Computed values

* ruthenium manganese germanide (Ru$_2$MnGe) (space group No. 63): r2SCAN meta-GGA ΔH$_f$ -0.30 eV per atom
* Na$_4$Sr$_2$O$_9$P$_2$ (space group No. 87): r2SCAN meta-GGA cell volume per atom 13.1 Å3/atom
* iridium platinum boride (Ir$_3$Pt$_2$B$_3$) (space group No. 156): r2SCAN meta-GGA magnetic moment per atom 0.00 μB per atom
* lithium manganese chromium oxide (LiMn$_4$CrO$_6$) (space group No. 5): r²SCAN+U magnetic moment per atom 0.25 μB per atom
* iron zinc carbide (Fe$_7$ZnC) (space group No. 119): r2SCAN meta-GGA ΔH$_f$ 0.07 eV per atom
* H$_4$P$_3$O$_3$Cl$_7$ (space group No. 1): r²SCAN+rVV10 ΔH$_f$ -0.98 eV per atom
* cesium copper hydride (CsCuH$_2$) (space group No. 15), compare: mixture: BEEF-vdW against the same mixture ΔE vs. competing-phase mixture (BEEF-vdW) -6 meV per atom
* titanium hydride (TiH$_3$) (space group No. 194): PBEsol, harmonic lowest non-acoustic phonon frequency at Γ using the PBEsol functional (negative values denote imaginary modes) 169 cm^-1, highest zone-centre vibrational frequency in PBEsol neglecting LO–TO splitting 1560 cm^-1, PBEsol-calculated frequency of the lowest-lying cell-doubling phonon (negative for an unstable mode) 117 cm^-1, most negative phonon frequency (PBEsol, 0 if no imaginary modes) -115 cm^-1, ω$_{max}$ (PBEsol phonons) 1625 cm^-1
* SbAsF$_8$ (space group No. 11): r²SCAN+rVV10 magnetic moment per atom 0.00 μB per atom
* LaRh2In2 (space group P4/nmm): r2SCAN meta-GGA magnetic moment per atom 0.00 μB per atom
* CuSO$_4$·H$_2$O (space group No. 15): r²SCAN+rVV10 (remark: the magnetic order is undecided) maximum local magnetic moment 0.72 μB, magnetisation μ$_{0M}$ 0.00 T, energy of the lowest non-ferromagnetic order relative to the ferromagnetic state 0.0 meV per magnetic atom
* CsBSe3 (space group P21/c): DFT (PBE) ΔH$_f$ -0.59 eV per atom
* Ti$_5$Co$_8$Be$_3$ intermetallic (space group No. 221): r2SCAN meta-GGA magnetic moment per atom 0.13 μB per atom
* potassium lithium sulfide (KLi$_5$S$_3$) (space group No. 12): DFT (PBE) ΔH$_f$ -1.25 eV per atom
* Fe$_7$Sn intermetallic (space group No. 229), transition: Curie: PBE force theorem paramagnetic Curie temperature θ$_p$ (force theorem) 1901 K, force-theorem magnon bandwidth 760 meV, spin-wave stiffness D from the magnetic force theorem 336 meV Å²
* Mn$_2$La$_2$SiO$_7$ (space group No. 113): r2SCAN meta-GGA magnetic moment per atom 0.00 μB per atom
* ZnO$_2$H$_2$ (space group No. 8): r²SCAN+rVV10 magnetic moment per atom 0.00 μB per atom
* uranium oxide (U$_3$O$_8$) (space group No. 189): r²SCAN+rVV10 maximum local magnetic moment 0.61 μB, magnetisation μ$_{0M}$ 0.00 T, spin polarization ratio at the Fermi energy (absolute value) 0.0 %, energy of the lowest non-ferromagnetic order relative to the ferromagnetic state -4 meV per magnetic atom
* copper zinc gallium sulfide (Cu$_3$Zn$_2$Ga$_3$S$_8$) (space group No. 16): r2SCAN meta-GGA cell volume per atom 18.8 Å3/atom
* barium hafnium selenide (BaHfSe$_3$) (space group No. 194): HSE06+D3 cell volume per atom 26.9 Å3/atom
* copper cadmium oxide (Cu$_5$Cd$_2$O$_8$) (space group No. 71): r2SCAN meta-GGA mass per unit volume 5.51 g cm⁻³, E$_{hull}$ (compound itself excluded from the hull) 108 meV per atom, cohesive energy E$_c$ 3.72 eV per atom, total density of states (TDOS) at E$_F$ 0.24 per eV per atom
* lithium vanadium oxide (LiV$_2$O$_4$) (space group No. 26): r2SCAN meta-GGA maximum local magnetic moment 1.24 μB, magnetisation μ$_{0M}$ 0.51 T, spin polarization ratio at the Fermi energy (absolute value) 100 %, energy of the lowest non-ferromagnetic order relative to the ferromagnetic state 23 meV per magnetic atom
* V$_6$SiP (space group No. 200): DFT (PBE) mass per unit volume 5.98 g cm⁻³, E$_{hull}$ (compound itself excluded from the hull) 11 meV per atom, cohesive energy E$_c$ 5.60 eV per atom, total density of states (TDOS) at E$_F$ 1.25 per eV per atom
* ScZrCl6 (space group Pmma): r²SCAN+rVV10 mass per unit volume 2.76 g cm⁻³, E$_{hull}$ (compound itself excluded from the hull) 42 meV per atom, cohesive energy E$_c$ 4.53 eV per atom, total density of states (TDOS) at E$_F$ 0.13 per eV per atom
* hafnium nickel germanide (Hf$_3$Ni$_4$Ge$_4$) (space group No. 71): r2SCAN meta-GGA mass per unit volume 10.91 g cm⁻³, E$_{hull}$ (compound itself excluded from the hull) 17 meV per atom, cohesive energy E$_c$ 5.52 eV per atom, total density of states (TDOS) at E$_F$ 0.30 per eV per atom
* Mg$_2$RbSe$_2$Br (space group No. 26): r²SCANh cell volume per atom 30.3 Å3/atom
* K3ScBi2 (space group Ibam): HSE06 hybrid DFT computed minimum vertical gap between the valence and conduction bands 1.17 eV
* LiAuO2 (space group P42/mmc): r2SCAN meta-GGA ΔH$_f$ -1.02 eV per atom
* magnesium indium gallium telluride (MgInGaTe$_4$) (space group No. 82): DD-r²SCANH with spin-orbit coupling computed bandgap 2.25 eV
* lithium aluminum oxide (LiAlO$_2$) (space group No. 194): r2SCAN meta-GGA mass per unit volume 3.34 g cm⁻³, cohesive energy E$_c$ 5.64 eV per atom; vs experiment: LiAlO2 (γ, P41212): density = 2.615 g/cm³
* strontium gadolinium chromium oxide (SrGdCrO$_4$) (space group No. 12): r2SCAN meta-GGA computed minimum vertical gap between the valence and conduction bands 2.66 eV
* LaOs intermetallic (space group No. 194): r²SCAN+rVV10 ΔH$_f$ -0.01 eV per atom